DFT results

Q: What does rev-vdW-DF2//r2SCAN+rVV10 give for a neutral Sb atom on N's site in clean (10-10)-oriented GaN surface (1.32 nm² simulation cell) (remark: r2SCAN+rVV10 missed its lab check)?
A: The segregation energy from the 6th layer to the outermost layer, negative when segregation is favoured is -5.41 eV and the segregation energy from the sixth to the fourth atomic layer, negative if favourable is -0.23 eV.

Task: estimate the HSE06-D3(BJ)//r2SCAN+rVV10 result for a neutral Se atom on As's site in clean InAs(110) (1.57 nm² cell) (remark: r2SCAN+rVV10 missed its lab check; its electronic state is in doubt; may include the trapping of the dopant's carrier).
Answer: segregation energy from the 6th layer to the outermost layer, negative when segregation is favoured -0.76 eV, segregation energy, 6th atomic layer → 2nd atomic layer (negative = favourable) -0.26 eV, 6th-to-3rd-layer segregation energy, negative when segregation is favoured -0.05 eV and segregation energy from the sixth to the fourth atomic layer, negative if favourable -0.02 eV